First-principles data

Within r²SCAN+D3(BJ), a substitutional Ge impurity at the O site in AgNCO (space group Cmcm) (1 in 8) is found to have a length of lattice vector a of 3.319 Å, a length of lattice vector b of 11.11 Å, a length of lattice vector c of 6.309 Å, a mean nearest-neighbor distance d$_{NN}$ of the dopant site of 1.990 Å and a change in average atomic volume of -1.065 %.
TaCu (space group P4/nmm) was studied in r2SCAN, where its length of lattice vector a equals 2.797 Å, its length of lattice vector c equals 7.589 Å, its volumetric mass density equals 13.68 g/cm^3, its mean nearest-neighbor separation equals 2.613 Å and its shortest interatomic distance equals 2.484 Å.
In$_{3}$Ga$_{5}$P$_{2}$As$_{6}$ (space group P1) was studied in r2SCAN, where its length of lattice vector a equals 4.078 Å, its length of lattice vector b equals 9.158 Å and its length of lattice vector c equals 10.82 Å.
ZrMo$_{3}$S$_{7}$Cl (space group P1) (close pair) was studied in r²SCAN+D3(BJ), where its length of lattice vector a equals 6.503 Å, its length of lattice vector b equals 6.520 Å, its length of lattice vector c equals 12.77 Å and its closest separation of the Cl atom pair equals 3.173 Å.